Simulation summary

Calculations on the (V(Ge)–Si(Ge)) defect complex in rutile GeO2 (No. 136) (charge -3, spin 1/2, about C1 symmetry, nucleus: Ge with 6 O at 1.88 to 1.93 Å, 3.16 Å from the atom with the most spin) with DD-PBE0 on HSE06 geometries yield a ⁷³Ge quadrupolar coupling constant of 17.3 MHz and a local spin population from Voronoi analysis of -0.001 electrons.